First-principles data

Crystal; Space group; Case; Theory; Surface energy γ [J m⁻²]
fcc Ir; Fm-3m; (311) surface, 6.9 Å film; PET-MAD-S 1.6 (machine-learned potential); 2.92
TiNb3; Fm-3m; (110) surface, 4.6 Å film; r²SCAN+SOC; 2.09